[r2SCAN+U] V2Ba3O7 (I4/mmm, tetragonal): cell volume per atom = 14.0 Å³ per atom
[r2SCAN, harmonic] Ga2Ir2Si (Pbcn, orthorhombic): min ω_opt(Γ) (r2SCAN, < 0 if imaginary) = 47 cm⁻¹, max. phonon frequency at q = 0 (r2SCAN, without NAC) = 464 cm⁻¹, lowest phonon frequency at cell-doubling wave vectors from r2SCAN (negative values denote imaginary modes) = 35 cm⁻¹, largest imaginary phonon frequency (r2SCAN, given as negative, 0 if none) = 0 cm⁻¹, upper limit of the r2SCAN phonon spectrum = 464 cm⁻¹, first moment of the normalized r2SCAN phonon density of states = 188 cm⁻¹
[r²SCAN] Sc3PtIn2 (P-3m1): cell volume per atom = 20.6 Å³ per atom
[r²SCAN] Ba7Sr6HgO28 (P-1, triclinic), (032) face: valence band maximum below the vacuum level = 4.45 eV